Relaxed structures from a DFT study of P on B's site at the B core of the 30° Shockley partial in BP (F-43m)

They can include metastable forms and reference structures, such as a clean host or a free molecule. Learned potentials proposed many of the starting structures, and made any amorphous part.

The defect in the dipole's cell (B287P289), relaxed in r2SCAN:
576
Lattice="17.1489 -15.7539 0.7958 16.2748 15.7539 -0.6512 0 0 12.8304" pbc="T T T"
P 10.009 7.553 -0.256
B 22.997 8.186 -0.192
B 13.816 2.944 -0.052
P 13.772 4.909 -0.102
P 19.334 4.908 -0.083
B 15.627 5.56 -0.08
B 21.172 5.569 -0.125
P 15.615 7.523 -0.086
P 21.158 7.523 -0.131
B 11.887 8.191 -0.148
B 17.468 8.174 -0.083
P 17.479 10.137 -0.056
P 11.918 10.167 -0.117
B 13.794 10.803 -0.055
B 19.328 10.789 -0.077
P 17.539 2.288 -0.02
B 19.373 2.948 -0.046
P 13.864 12.768 0.029
P 19.355 12.752 -0.023
B 15.724 13.428 0.032
P 10.334 -0.366 0.143
B 12.124 0.316 0.07
B 10.367 -2.343 0.241
B 8.581 -5.028 0.381
B 25.231 -4.847 0.392
P 8.583 -3.116 0.377
P 6.724 -5.631 0.474
B 4.916 -2.347 0.58
P 4.964 -0.351 0.711
B 3.183 0.335 0.796
P 27.11 -2.379 0.926
P 32.979 -0.338 0.943
B 31.161 0.333 0.994
P 3.368 2.314 0.962
B 5.268 2.959 1.032
P 5.308 4.932 1.096
P 27.371 -0.2 1.154
B 27.598 3.018 1.241
B 7.192 5.568 1.247
P 27.619 4.962 1.264
B 9.079 8.253 1.301
P 9.145 2.245 1.427
P 25.759 2.401 1.416
P 10.963 4.909 1.419
B 23.933 5.604 1.376
P 23.924 7.545 1.384
B 11.001 2.935 1.485
B 22.136 2.965 1.498
P 16.561 4.905 1.532
P 22.104 4.923 1.465
B 12.828 5.563 1.482
B 18.406 5.559 1.522
P 12.823 7.533 1.472
P 18.391 7.518 1.516
B 14.688 8.179 1.516
B 20.236 8.172 1.486
P 20.239 10.126 1.507
P 7.677 -0.541 1.6
P 24.054 -0.273 1.636
B 20.394 0.332 1.626
P 14.76 2.287 1.577
P 20.311 2.295 1.557
B 16.603 2.943 1.574
P 14.711 10.146 1.551
B 16.57 10.799 1.563
P 16.62 12.765 1.63
B 18.469 13.425 1.61
P 13.021 -0.342 1.707
P 18.564 -0.33 1.66
B 9.385 0.295 1.713
B 14.85 0.324 1.674
P 14.972 -13.435 1.766
B 16.828 -12.772 1.754
P 16.868 -10.808 1.809
B 18.728 -10.154 1.822
P 18.741 -8.186 1.841
B 15.031 -7.532 1.842
P 15.014 -5.572 1.828
B 16.857 -4.915 1.812
P 11.286 -2.98 1.847
P 16.809 -2.952 1.765
P 22.386 -2.926 1.823
B 13.107 -2.306 1.783
B 18.648 -2.294 1.755
B 24.209 -2.23 1.837
B 13.185 -10.144 1.859
P 13.188 -8.189 1.873
B 20.602 -7.533 1.876
P 20.588 -5.562 1.852
B 11.318 -4.941 1.886
B 22.446 -4.896 1.903
P 24.358 -8.187 2.012
B 9.498 -7.567 1.971
P 9.491 -5.625 1.977
B 7.654 -2.437 1.968
B 25.737 0.543 2.006
P 26.247 -5.484 2.06
B 5.805 -4.983 2.101
P 5.818 -3.038 2.134
B 28.175 -4.923 2.293
B 6.033 0.299 2.283
P 2.278 -0.341 2.385
B 0.461 0.332 2.436
P 28.431 -2.977 2.537
B 30.226 -2.31 2.492
P 30.28 -0.33 2.6
P 6.217 2.265 2.627
B 28.495 0.342 2.684
P 28.522 2.338 2.794
B 8.133 2.876 2.937
P 8.135 4.882 2.896
B 26.698 5.613 2.889
P 10.011 7.56 2.949
B 24.835 3.114 2.985
P 24.839 5.013 2.977
B 10.007 5.564 2.984
B 23.003 8.178 3.016
P 11.958 2.279 3.137
P 23.05 2.332 3.107
P 13.77 4.907 3.107
P 19.339 4.907 3.123
B 15.626 5.559 3.128
B 21.178 5.567 3.082
P 15.616 7.523 3.122
P 21.161 7.522 3.076
B 11.893 8.185 3.066
B 17.47 8.176 3.126
P 11.926 10.156 3.104
B 19.335 10.793 3.131
B 23.082 0.355 3.199
P 17.545 2.288 3.187
B 13.811 2.942 3.158
B 19.381 2.946 3.161
P 17.485 10.139 3.154
B 13.804 10.802 3.168
P 19.374 12.758 3.185
P 17.732 -13.436 3.348
P 15.8 -0.332 3.281
P 21.293 -0.317 3.262
B 12.064 0.316 3.299
B 17.631 0.325 3.258
P 13.914 12.768 3.278
B 15.752 13.428 3.277
B 14.082 -12.761 3.397
B 19.604 -12.773 3.368
P 14.104 -10.801 3.444
P 19.653 -10.807 3.427
B 15.952 -10.148 3.423
P 15.959 -8.186 3.441
B 17.81 -7.532 3.441
P 17.794 -5.568 3.425
B 14.085 -4.92 3.432
B 19.645 -4.912 3.439
P 14.043 -2.959 3.388
P 19.594 -2.948 3.383
B 15.874 -2.297 3.358
B 21.436 -2.28 3.393
P 10.231 -0.372 3.373
B 21.527 -10.159 3.483
P 21.547 -8.182 3.496
B 12.264 -7.539 3.489
P 12.25 -5.585 3.478
P 23.425 -5.533 3.538
P 25.345 -2.858 3.513
B 10.351 -2.33 3.453
P 10.426 -8.204 3.551
B 23.419 -7.523 3.582
B 8.556 -4.964 3.594
B 25.305 -4.847 3.622
P 8.542 -3.002 3.592
P 6.721 -5.626 3.683
B 4.95 -2.35 3.787
P 5.085 -0.37 3.893
B 25.802 0.526 3.88
B 27.307 -2.264 3.973
B 3.256 0.325 3.976
P 27.491 -0.294 4.222
P 32.966 -0.336 4.182
B 31.146 0.342 4.235
P 3.381 2.307 4.161
B 5.274 2.948 4.228
P 5.312 4.925 4.299
B 27.616 3.028 4.42
P 25.794 2.387 4.482
P 27.625 4.966 4.463
B 7.192 5.56 4.453
B 9.073 8.227 4.519
P 9.118 2.236 4.643
P 10.957 4.904 4.627
B 23.932 5.607 4.611
P 23.924 7.546 4.608
P 24.175 -0.269 4.74
B 10.988 2.926 4.694
B 22.133 2.967 4.717
P 16.561 4.905 4.739
P 22.102 4.925 4.681
B 12.826 5.556 4.693
B 18.407 5.559 4.728
P 12.823 7.525 4.682
P 18.391 7.517 4.723
B 14.689 8.175 4.726
B 20.235 8.17 4.694
P 20.237 10.123 4.717
P 14.762 2.287 4.78
P 20.308 2.296 4.773
B 16.604 2.943 4.779
P 14.715 10.14 4.761
B 16.576 10.796 4.775
P 16.641 12.762 4.848
B 18.485 13.423 4.824
P 13.038 -0.341 4.895
P 18.556 -0.33 4.884
B 14.859 0.324 4.867
B 20.381 0.332 4.856
P 14.972 -13.43 4.984
B 16.828 -12.768 4.969
P 16.869 -10.805 5.019
B 18.729 -10.149 5.031
P 18.745 -8.182 5.049
B 15.033 -7.531 5.049
P 15.014 -5.571 5.036
B 16.857 -4.914 5.02
P 11.289 -2.981 5.046
P 16.809 -2.952 4.973
P 22.446 -2.916 5.023
B 13.108 -2.306 4.984
B 18.648 -2.294 4.965
B 24.328 -2.222 5.04
B 9.274 0.283 4.982
B 13.189 -10.14 5.064
P 13.19 -8.186 5.081
B 20.608 -7.528 5.084
P 20.602 -5.556 5.059
B 11.319 -4.941 5.087
B 22.468 -4.89 5.107
P 24.356 -8.199 5.222
B 9.498 -7.568 5.168
P 9.493 -5.626 5.165
P 26.239 -5.532 5.285
B 5.8 -4.988 5.314
B 7.628 -2.431 5.266
P 5.806 -3.046 5.362
B 28.127 -4.917 5.48
P 28.181 -2.943 5.583
P 2.309 -0.343 5.575
B 0.491 0.335 5.629
B 5.917 0.316 5.557
B 30.08 -2.31 5.651
P 7.616 -0.537 5.667
P 30.173 -0.324 5.82
P 6.191 2.276 5.85
B 28.326 0.363 5.9
P 28.473 2.338 6.003
B 8.121 2.882 6.149
P 8.128 4.88 6.107
B 26.703 5.602 6.094
B 24.9 2.958 6.18
P 24.872 4.931 6.178
B 10.004 5.555 6.195
P 10.007 7.545 6.16
B 22.997 8.187 6.223
P 11.968 2.28 6.34
P 23.078 2.312 6.306
P 13.772 4.906 6.314
P 19.334 4.908 6.331
B 15.627 5.558 6.337
B 21.172 5.571 6.289
P 15.616 7.521 6.331
P 21.158 7.523 6.284
B 11.883 8.187 6.266
B 17.469 8.173 6.335
P 11.903 10.163 6.294
B 19.331 10.788 6.342
P 21.368 -0.319 6.449
B 23.22 0.357 6.379
P 17.538 2.288 6.394
B 13.816 2.943 6.364
B 19.372 2.949 6.368
P 17.482 10.135 6.365
B 13.781 10.804 6.36
P 13.836 12.771 6.441
P 19.364 12.752 6.401
P 15.782 -0.333 6.49
B 12.124 0.316 6.484
B 17.61 0.325 6.467
B 15.71 13.429 6.456
P 17.742 -13.436 6.553
B 14.056 -12.767 6.608
B 19.612 -12.775 6.571
P 19.655 -10.809 6.632
B 15.947 -10.151 6.631
P 15.958 -8.187 6.648
B 17.81 -7.532 6.648
P 17.796 -5.567 6.63
B 14.079 -4.921 6.639
B 19.649 -4.911 6.642
P 14.034 -2.959 6.594
P 19.606 -2.945 6.581
B 15.863 -2.298 6.562
B 21.463 -2.281 6.588
P 10.333 -0.366 6.558
P 14.095 -10.805 6.653
B 21.528 -10.164 6.689
P 21.545 -8.187 6.703
B 12.261 -7.541 6.696
P 12.244 -5.585 6.686
B 10.367 -2.344 6.656
P 10.421 -8.203 6.758
B 23.416 -7.531 6.791
P 23.416 -5.541 6.752
B 8.581 -5.029 6.796
B 25.291 -4.858 6.84
P 8.583 -3.116 6.792
P 25.296 -2.856 6.78
P 6.724 -5.631 6.889
B 4.921 -2.348 7.001
P 4.965 -0.352 7.129
B 27.218 -2.256 7.168
B 3.183 0.334 7.215
P 32.975 -0.337 7.361
B 31.157 0.334 7.41
P 3.368 2.312 7.378
B 5.266 2.955 7.447
P 27.371 -0.288 7.525
P 5.305 4.926 7.512
B 27.599 3.018 7.654
P 27.618 4.96 7.679
B 7.187 5.557 7.663
B 9.067 8.216 7.728
P 9.144 2.244 7.842
P 25.766 2.389 7.829
P 10.962 4.905 7.835
B 23.933 5.604 7.791
P 23.925 7.544 7.799
B 11.001 2.933 7.9
B 22.134 2.967 7.91
P 16.561 4.904 7.948
P 22.103 4.924 7.878
B 12.827 5.56 7.898
B 18.406 5.558 7.937
P 12.818 7.529 7.885
P 18.392 7.517 7.932
B 14.683 8.178 7.93
B 20.237 8.171 7.902
P 20.241 10.125 7.923
P 7.678 -0.542 8.017
B 20.389 0.333 8.035
P 14.759 2.287 7.992
P 20.309 2.296 7.969
B 16.602 2.942 7.988
P 14.699 10.146 7.962
B 16.561 10.798 7.978
P 16.605 12.764 8.044
B 18.461 13.424 8.028
P 13.02 -0.342 8.122
P 18.56 -0.33 8.07
P 24.065 -0.275 8.062
B 9.386 0.294 8.129
B 14.849 0.324 8.088
P 14.971 -13.435 8.183
B 16.827 -12.772 8.171
P 16.867 -10.808 8.224
B 18.728 -10.154 8.237
P 15.012 -5.573 8.24
B 16.853 -4.916 8.223
P 16.802 -2.952 8.17
P 22.405 -2.928 8.24
B 13.106 -2.306 8.197
B 18.637 -2.295 8.156
B 13.184 -10.144 8.274
P 13.187 -8.189 8.288
P 18.741 -8.187 8.255
B 15.03 -7.533 8.256
B 20.602 -7.534 8.291
P 20.589 -5.563 8.266
B 11.318 -4.941 8.301
B 22.449 -4.9 8.318
P 11.286 -2.981 8.262
B 24.262 -2.234 8.287
P 24.35 -8.205 8.432
B 9.498 -7.567 8.387
P 9.492 -5.625 8.393
B 7.657 -2.438 8.385
B 25.756 0.528 8.403
P 26.227 -5.547 8.496
B 5.807 -4.984 8.518
P 5.823 -3.039 8.552
B 28.115 -4.927 8.68
B 6.034 0.297 8.699
P 28.148 -2.956 8.766
B 30.059 -2.318 8.846
P 2.273 -0.342 8.802
B 0.455 0.331 8.851
P 30.244 -0.338 9
P 6.216 2.263 9.043
B 28.461 0.328 9.077
P 28.51 2.324 9.204
P 8.132 4.875 9.313
B 26.697 5.61 9.303
B 8.132 2.872 9.353
B 24.833 3.107 9.394
P 24.838 5.009 9.39
B 10.005 5.553 9.403
P 10.003 7.543 9.37
B 23.004 8.178 9.431
P 23.044 2.334 9.516
P 13.769 4.907 9.522
P 19.339 4.906 9.538
B 15.625 5.559 9.543
B 21.178 5.567 9.496
P 15.614 7.523 9.536
P 21.161 7.522 9.492
B 11.88 8.182 9.473
B 17.468 8.175 9.54
P 11.896 10.155 9.497
B 19.333 10.792 9.545
B 23.064 0.36 9.604
P 11.959 2.279 9.552
P 17.544 2.288 9.601
B 13.811 2.942 9.573
B 19.379 2.946 9.574
P 17.481 10.138 9.566
B 13.773 10.801 9.57
P 13.817 12.768 9.648
P 19.372 12.757 9.597
P 15.799 -0.333 9.695
P 21.277 -0.318 9.669
B 12.065 0.316 9.715
B 17.629 0.325 9.671
B 15.692 13.428 9.665
P 17.729 -13.438 9.763
B 14.072 -12.767 9.812
B 19.602 -12.775 9.784
P 19.649 -10.81 9.843
B 15.948 -10.152 9.838
P 17.785 -5.571 9.835
B 14.084 -4.921 9.846
B 19.631 -4.916 9.846
P 14.041 -2.96 9.801
P 19.564 -2.952 9.775
B 15.871 -2.297 9.769
B 21.386 -2.285 9.778
P 10.232 -0.372 9.789
P 14.099 -10.806 9.859
B 21.522 -10.164 9.899
P 15.955 -8.189 9.855
P 21.538 -8.189 9.912
B 12.263 -7.54 9.904
B 17.805 -7.535 9.854
P 12.25 -5.586 9.893
B 10.353 -2.33 9.869
P 10.426 -8.206 9.966
B 23.408 -7.536 9.999
P 23.401 -5.548 9.958
B 8.557 -4.964 10.01
B 25.274 -4.869 10.043
P 8.545 -3.003 10.009
P 25.251 -2.875 9.976
P 6.723 -5.627 10.098
B 4.949 -2.35 10.201
P 5.084 -0.37 10.307
B 25.779 0.514 10.29
B 27.197 -2.273 10.366
B 3.254 0.324 10.39
P 27.456 -0.31 10.628
P 32.947 -0.338 10.59
B 31.124 0.328 10.642
P 3.379 2.305 10.576
B 5.273 2.946 10.644
P 5.309 4.922 10.715
B 27.606 3.018 10.831
P 25.782 2.376 10.894
P 27.62 4.96 10.878
B 7.189 5.556 10.869
B 9.064 8.22 10.936
P 10.957 4.902 11.044
B 23.932 5.606 11.024
P 23.925 7.545 11.023
P 24.129 -0.271 11.14
P 9.118 2.235 11.059
B 10.989 2.925 11.111
B 22.13 2.968 11.129
P 22.101 4.925 11.095
B 12.824 5.558 11.106
B 18.407 5.558 11.143
P 12.819 7.53 11.093
P 18.39 7.517 11.137
B 14.685 8.177 11.136
B 20.234 8.169 11.108
P 20.236 10.123 11.131
P 14.763 2.287 11.196
P 20.305 2.296 11.187
B 16.605 2.943 11.194
P 16.561 4.905 11.154
P 14.705 10.144 11.166
B 16.567 10.797 11.18
P 16.616 12.763 11.24
B 18.47 13.424 11.224
P 13.039 -0.341 11.311
P 18.551 -0.331 11.297
B 14.861 0.324 11.283
B 20.373 0.333 11.268
P 14.961 -13.439 11.396
B 16.82 -12.774 11.383
P 16.863 -10.81 11.433
B 18.723 -10.155 11.446
B 16.853 -4.916 11.434
P 16.803 -2.953 11.385
P 22.328 -2.93 11.398
B 13.111 -2.306 11.4
B 18.637 -2.295 11.373
B 24.128 -2.234 11.391
B 9.275 0.282 11.398
B 13.185 -10.144 11.479
P 13.188 -8.189 11.496
P 18.736 -8.189 11.463
B 15.03 -7.533 11.464
B 20.595 -7.536 11.498
P 15.012 -5.573 11.451
P 20.576 -5.567 11.469
B 11.321 -4.941 11.503
B 22.425 -4.902 11.514
P 11.291 -2.981 11.462
P 24.347 -8.205 11.639
B 9.498 -7.568 11.583
P 9.494 -5.627 11.581
P 26.211 -5.54 11.699
B 5.8 -4.988 11.729
B 7.628 -2.43 11.68
P 5.805 -3.046 11.776
B 28.108 -4.951 11.895
P 28.173 -2.993 11.925
P 2.304 -0.343 11.985
B 0.485 0.331 12.038
B 5.917 0.316 11.972
B 30.054 -2.316 12.077
P 7.616 -0.537 12.082
P 30.159 -0.332 12.24
B 28.31 0.347 12.308
P 6.192 2.277 12.265
P 28.465 2.333 12.415
P 8.13 4.883 12.523
B 26.702 5.601 12.509
B 8.122 2.884 12.565
B 24.894 2.958 12.592
P 24.87 4.93 12.592
B 10.005 5.56 12.61
P 23.071 2.313 12.719
B 23.206 0.36 12.79
P 11.968 2.28 12.756
P 15.784 -0.334 12.907
P 21.355 -0.32 12.862
B 17.612 0.324 12.885
P 17.739 -13.438 12.965
B 14.051 -12.775 13.022
B 19.609 -12.777 12.985
P 19.652 -10.812 13.047
B 15.944 -10.154 13.046
P 17.79 -5.569 13.046
P 14.038 -2.959 13.012
P 19.585 -2.946 12.997
P 24.995 -2.857 13.022
B 15.868 -2.298 12.981
B 21.423 -2.283 12.999
P 14.091 -10.809 13.067
B 21.524 -10.167 13.104
P 15.955 -8.19 13.064
P 21.537 -8.191 13.117
B 12.261 -7.542 13.112
B 17.806 -7.534 13.064
P 12.245 -5.585 13.102
B 14.081 -4.921 13.056
B 19.64 -4.912 13.058
P 10.421 -8.204 13.174
B 23.403 -7.534 13.204
P 23.386 -5.547 13.158
